WSi2 thermal ALD with alternating W(CO)6 and Si2H6 pulses, W(CO)6 first, on Si-terminated tetragonal WSi2(112) (doses: 10 Pa for 2 s then 100 Pa for 10 s, with 5 s purges) was studied in a mean-field microkinetic model on optB88-vdW//rev-vdW-DF2 (worse than guessing on published processes) (remark: this model missed its lab check; growth from the precursor alone may be false; the model has no sink for the precursor's carbon, so any that stays limits growth; saturation is unsure, as dense layers rebuild the surface; unlimited, CVD-like growth from an endless supply of gas, with solid SiC favoured), where its net Si growth per cycle (300 °C) equals 7.2 atoms/nm² and its net W growth per cycle (300 °C) equals 3.6 atoms/nm². thermal ALD of TiSi2 on Si-terminated C49-TiSi2(021) (axes a < c < b) from Ti(N(CH3)2)4, then SiHCl3, then H2 (doses: 10 Pa for 2 s then 100 Pa for 10 s then 100 Pa for 10 s, with 5 s purges) was studied in a mean-field microkinetic model on rev-vdW-DF2 (worse than guessing on published processes) (remark: this model missed its lab check; the model has no sink for the precursor's carbon, so any that stays limits growth; etching, with solid Si3N4 favoured; that may be false, as this functional puts deposition too far uphill; etching may be this functional's error), where its net Si growth per cycle (400 °C) equals -0.95 atoms/nm² and its net Ti growth per cycle (400 °C) equals -0.48 atoms/nm². TaSi2-on-TaSi2(10-12) thermal ALD (Si-terminated starting surface, Ta(CH3O)5 pulse then SiH3N(CH3)2 pulse) (doses: 10 Pa for 2 s then 100 Pa for 10 s, with 5 s purges) was studied in a mean-field microkinetic model on r²SCAN+rVV10//rev-vdW-DF2 (worse than guessing on published processes) (remark: this model missed its lab check; growth from the precursor alone may be false; the model has no sink for the precursor's carbon, so any that stays limits growth; saturation is unsure, as dense layers rebuild the surface; no growth of TaSi2, with solid SiC favoured; that may be false, as this functional puts deposition too far uphill; not yet steady), where its net Si growth per cycle (400 °C) equals 0.025 atoms/nm² and its net Ta growth per cycle (400 °C) equals 0.013 atoms/nm². Within a mean-field microkinetic model on optB88-vdW//rev-vdW-DF2 (worse than guessing on published processes), thermal ALD TiSi (substrate: TiSi(210) with b < c < a, termination: Si, pulse order: TiI4, Si3H8) (doses: 10 Pa for 2 s then 100 Pa for 10 s, with 5 s purges) (remark: this model missed its lab check; some by-products' volatility is assumed; no growth of TiSi; that may be false, as this functional puts deposition too far uphill) is found to have a net Si growth per cycle (100 °C) of 0.00 atoms/nm², a net Ti growth per cycle (100 °C) of 0.00 atoms/nm², a net Si growth per cycle (200 °C) of 0.00 atoms/nm², a net Ti growth per cycle (200 °C) of 0.00 atoms/nm², a net Si growth per cycle (300 °C) of 0.00 atoms/nm² and a net Ti growth per cycle (300 °C) of 0.00 atoms/nm².